First-principles data

r²SCAN predicts that the Cl$_{i}$ defect in AuAl$_2$ (Fm$\bar{3}$m) (having pushed one Au off its site) (remark: not checked against measurements) has a relative formation energy of Cl (most stable site = 0) under extreme Au-rich conditions, at which a native defect forms at no energy cost of 1.05 eV, a relative formation energy of Cl (most stable site = 0) under extreme Al-rich conditions, at which a native defect forms at no energy cost of 1.52 eV and a formation energy above that of the most favorable Cl site, for chemical potentials at the middle of their allowed range of 0.59 eV.